Crystal & Theory & Remark & Result \\
\hline
the reaction NH3* + Br* → NH2* + HBr* on Mo(111) & rev-vdW-DF2 & this method missed its lab check & activation barrier from the separately adsorbed reactants 2.00 eV \\
the gas-phase dissociative electron attachment e⁻ + PFBr2 → PBr2⁻ + F & CCSD(T)//ωB97X-D3(BJ) & not checked against measurements & thermochemical threshold energy at 0 K 2.99 eV \\